Calculated properties

compound; symmetry; system; theory; remark; result
amorphous oxide of In and Ga in the atomic ratio 1:5; -; Ga atom (bonded to 5 O at 1.84 to 2.09 Å), quenched sample no. 4, free of defects; HSE06 on r2SCAN geometries; "such values missed their lab check; a learned potential made the glass"; C_Q (e²qQ/h) of ⁷¹Ga 12.7 MHz
homogeneous gas-phase protolytic reaction between MoO₂Cl₂ and HBr producing MoO₂BrCl and HCl; -; -; ωB97X-D3(BJ); -; "new Mo–Br bond length in the first product 2.39 Å; Mayer bond order (MBO) of the newly formed Mo–Br bond in the first product 1.02; net atomic charge of Mo in the first product by Hirshfeld partitioning 0.86 e; H-Cl bond length in the second product (bond formed by the reaction) 1.28 Å; Mayer bond order (MBO) of the newly formed H–Cl bond in the second product 0.99"
bare anatase-phase TiO₂ (101) substrate; -; O atom (bonded to C and Si, and to Ti of the surface) of intact adsorbed SiMe3(OMe), areal coverage of 0.86 per square nanometer; PBEsol ΔSCF on r2SCAN+rVV10 geometries; its lab check passed, but had no case like this; "O 1s core ionization energy (relative to the vacuum level of the surface with no adsorbate, calibrated using one experimental peak) 538.13 eV; EB(O 1s) − EB(substrate O 1s) 2.46 eV"
amorphous InGaZnO₄ with a surface OH density of 6.9 nm⁻²; -; "reaction O-InEt2* + H2O → O-InEt(OH)* + C2H6 (co-reactant's ligand exchange; following O-H* + InEt3 → O-InEt2* + C2H6; the grafted In is bonded to two O of the surface), computational cell spanning 1.16 nm^2"; HSE06-D3(BJ)//r2SCAN+rVV10; "one patch of a glass that a learned potential made; other bonds change too"; "theoretical thin-slab Eg at the TS including surface states 3.21 eV; theoretical thin-slab band gap with surface states for the product surface after any gaseous product has desorbed 3.11 eV; vacuum-referenced highest occupied level of the reacted slab once any volatile product has desorbed -5.97 eV; position of the reacted slab's lowest empty electronic state relative to E_vac after release of any product gas -2.85 eV"
clean Ge(100)-p(2×2) surface with asymmetric dimers; -; "Si atom (bonded to N and 3 C; one of 2 alike) of intact adsorbed SiMe3(NHSiMe3), areal coverage of 0.78 per square nanometer"; r2SCAN ΔSCF on r2SCAN+rVV10 geometries; not checked against measurements; "Si 2p3/2 core-electron binding-energy shift relative to Si with N and 3 C neighbours in gas-phase SiMe3(NHSiMe3) 0.23 eV; initial-state part of the Si 2p3/2 shift (relative to Si bonded to N and 3 C in gaseous SiMe3(NHSiMe3)) 1.72 eV; final-state (screening) part of the Si 2p3/2 shift (relative to Si bonded to N and 3 C in gaseous SiMe3(NHSiMe3)) -1.49 eV"
an adlayer of dmbd on Al/Ru-terminated RuAl(110); -; 1.77 nm² cell, dmbd: 2,3-dimethylbutadiene; r2SCAN+rVV10//rev-vdW-DF2; "not checked against measurements; at best metastable in rev-vdW-DF2; a forced packing, past saturation; the slab's lower magnetic state isn't used"; average adsorption energy per adsorbate at a coverage of 4.5 nm⁻² (negative if bound) -0.45 eV
gaseous InI; -; name: indium monoiodide; binary-encounter-Bethe (BEB) theory on Hartree-Fock orbitals with an ωB97M-V threshold; this method missed its lab check; total electron-impact ionization cross section at the peak 10.1 Å²
decomposition of CH₃CH₂I* into C₂H₅* and I* over Ru(0001) with MeCp preadsorbed at 1.9 × 10¹⁴ cm⁻²; -; periodic surface cell of 1.59 square nanometres; RPBE//rev-vdW-DF2; further bonds break past the saddle; "forward barrier Ea,fwd, referenced to the adsorbed reactant 0.25 eV; reverse reaction barrier with respect to separately adsorbed products 1.51 eV"
4H-SiC; No. 186; O-for-C substitution paired with Si on the C site, 4H polytype, charge +1, spin 1/2, on the hexagonal site of C and the quasi-cubic site of C, about Cs symmetry, nucleus: Si with 3 C at 1.87 Å, with the most spin; r2SCAN on HSE06 geometries; this charge is never the stable one; spin-up minus spin-down electron count in the atom's Voronoi cell 0.485 electrons
Cu(P(CH3)3)(acac) adsorbed on Al-terminated θ-CuAl2(001) precovered with 21.9 Cu per nm²; -; 1.83 nm² cell, acac: acetylacetonate; rev-vdW-DF2; "the surface itself rearranges; a bond is so stretched that an adsorbate may be little more than its pieces; the layer rearranges into a lower form than its reference; an adsorbed state may be short-lived; it may split as it lands; the layer is metastable"; C–P bond length in the adsorbate 1.83 Å
deposition of solid Ni from gaseous Ni(CH₂CHCH₂)₂ and N₂H₄ by Ni(CH₂CHCH₂)₂ + 3 N₂H₄ → Ni + 6 HCN + 8 H₂, with all other species gaseous; -; -; r2SCAN+rVV10//rev-vdW-DF2; this method missed its lab check, putting depositions too far uphill; "electronic energy change of the reaction, ΔE 7.30 eV; ΔG_rxn (200 °C, each gas at 1 bar) -1.21 eV; ΔG_rxn (300 °C, each gas at 1 bar) -2.56 eV; ΔG_rxn (400 °C, each gas at 1 bar) -3.93 eV"
Ir; No. 225; 10-atom triangular iridium adislands on the (111) face, no reconstruction, monatomic height, on regular lattice sites, (6×6) surface cell, bounded by A-type (square microfacet) and B-type (triangular microfacet) steps, respectively; PBEsol; "not checked against measurements; includes the corners and the periodic images"; "relative energy of the island with A-type edges with respect to the one with B-type edges 814 meV; excess energy of the island bounded by A steps over that bounded by B steps, per atomic spacing of total edge length 60.7 meV"